DFT results

Q: What does r²SCAN give for amorphous Ru37Ta37N26 with one Ta atom replaced by La (mean over sites) (remark: not checked against measurements; a learned potential made the glass; only 2 sites gave a value)?
A: The E_sub with μ_La and μ_Ta set to the bulk elements is 1.01 eV.

Task: estimate the RPBE on rescaled rev-vdW-DF2 geometries result for Hf in place of one Ti atom 4.6 Å below the Si/Ti-terminated C54-TiSi2(131) surface (axes a < b < c) (remark: the same calculation in rev-vdW-DF2 missed its lab check on pure metals).
Answer: E_sub (Hf replacing Ti, solid Hf and Ti as references) 0.33 eV